compound & space group & functional & ⟨m$_{h}$*⟩ [mₑ] \\
\hline
RhTeCl & C2/m & r2SCAN+rVV10, averaged at 300 K & 1.54 \\